Calculated properties

| Compound | Symmetry | Case | Functional | Remark | Result |
|---|---|---|---|---|---|
| SrS3 | Pc | - | r2SCAN meta-GGA | - | magnetic moment per atom 0.0 μB per atom |
| Mg4Pt2GaSi | P-6m2 | - | r2SCAN+rVV10 | - | formation energy from the elements -0.7 eV per atom |
| Al3GaAs4 | P-43m | - | HSE06 hybrid DFT | - | HSE06 hole complexity factor 2.1; hole mass mh along the lowest-mass direction with the HSE06 hybrid functional 0.52 mₑ; mh* in the heaviest direction (HSE06) 0.52 mₑ; minimum vertical separation between the two highest valence bands near the VBM (HSE06) 0.00 eV; assured hole complexity factor calculated with the HSE06 hybrid functional 2.1; assured DOS mass md* for holes from HSE06 0.85 mₑ |
| inverse Heusler GaNiFe2(331) surface | - | - | r2SCAN meta-GGA | - | surface energy 2.1 J/m^2 |
| vacancy-ordered double perovskite PdRb2Br6 | - | - | r2SCAN+rVV10 | - | incompressibility 19 GPa |
| Ga3ScY2O9(11-20) surface | P6_3cm | - | r2SCAN meta-GGA | - | valence band maximum below the vacuum level 6.3 eV |
| W8LuBa7O32(001) surface | I-4 | - | r2SCAN meta-GGA | - | surface energy 0.4 J/m^2 |
| BiSr4AsO | I4mm | gap: HSE06, wavelength: 589, thickness: 500 | an independent-particle absorption spectrum with spin-orbit coupling (r2SCAN, with HSE06's shift) | - | calculated absorption onset relative to the band gap with spin–orbit coupling 0.11 eV; real part of the complex refractive index at 589 nm including spin-orbit effects 3.20; double refraction at a wavelength of 589 nm with spin-orbit effects included 0.016 |
| LaSb3O9 | Cmcm | - | HSE06 with spin-orbit coupling where it matters, over all directions | - | electron effective mass m* 0.37 mₑ |
| V3NaO7 | Pmmn | - | r2SCAN meta-GGA | - | formation energy from the elements -2.5 eV per atom |
| HfZr2C2 | C2/m | (001) surface | r2SCAN meta-GGA | - | surface energy 2.4 J/m^2 |
| ZnLi4Si | P-3m1 | - | r2SCAN meta-GGA | - | formation energy from the elements -0.3 eV per atom |
| In2GeTe | I-42d | (110) surface | r2SCAN meta-GGA | on (110), next to Ge and In | r2SCAN E_act for surface dissociation of H2 (gas-phase initial state) 1.112 eV; final-state energy for H2 dissociation onto adjacent sites (r2SCAN) -0.26 eV; transition-state (TS) energy for H2 splitting at the r2SCAN level 1.11 eV |
| FeCo3Ga2 | P4/mmm | - | r2SCAN meta-GGA | - | ρ 8.86 g/cc; decomposition energy ΔEd (compound minus competing phases) 25 meV per atom; E_coh per atom 4.28 eV per atom; density of states at the Fermi energy 0.33 per eV per atom |
| Hg2MgSe2S | Cmc2_1 | - | HSE06 hybrid DFT | - | calculated bandgap energy 1.2 eV |
| AsTeS5 | P1 | - | r2SCAN+rVV10 | - | formation energy from the elements 0.0 eV per atom |